YAlGeO5 (Pbam) was studied in r2SCAN meta-GGA, where its modulus of rigidity equals 107 GPa and its modulus of elasticity equals 273 GPa.
Sr3WO6 (P21/c) was studied in r2SCAN meta-GGA, where its modulus of rigidity equals 54 GPa and its modulus of elasticity equals 140 GPa.
RbSbF6 (R-3) was studied in r2SCAN+rVV10, where its modulus of rigidity equals 13 GPa and its modulus of elasticity equals 32 GPa.
Within r2SCAN meta-GGA, Ca3Fe2Re2O12 (P1) is found to have a modulus of rigidity of 77 GPa and a modulus of elasticity of 198 GPa.
Within r2SCAN meta-GGA, Li7NbO6 (R3) is found to have a modulus of rigidity of 62 GPa and a modulus of elasticity of 156 GPa.
BaLuCuFeO5 (P4mm) was studied in r2SCAN meta-GGA, where its modulus of rigidity equals 65 GPa and its modulus of elasticity equals 165 GPa.
Within DFT (PBEsol), Zr2Zn (I4/mmm) is found to have a modulus of rigidity of 34 GPa and a modulus of elasticity of 93 GPa.
Within r2SCAN meta-GGA, LiVAs (P4/nmm) is found to have a modulus of rigidity of 40 GPa and a modulus of elasticity of 98 GPa.
KTa2Se4 (Pm) was studied in DFT (PBEsol), where its modulus of rigidity equals 22 GPa and its modulus of elasticity equals 54 GPa.
Within r2SCAN+U, Na3Fe(PO4)2 (C2/c) is found to have a modulus of rigidity of 46 GPa and a modulus of elasticity of 117 GPa.
Within r2SCAN meta-GGA, Rb2NdAs5O15 (Cc) is found to have a modulus of rigidity of 20 GPa and a modulus of elasticity of 53 GPa.
Within r2SCAN meta-GGA, TaVGeC (P-3m1) is found to have a modulus of rigidity of 104 GPa and a modulus of elasticity of 267 GPa.